DFT results

We ran GGA-PBE on Mg2OS (P-6m2, no. 187) (at 10 GPa) and found that its theoretical band gap is 1.14 eV. When Li2TaNbO6 (R-3) (+3% uniaxial strain along [0001]) is calculated with HSE06@PBE, the theoretical band gap is 4.63 eV.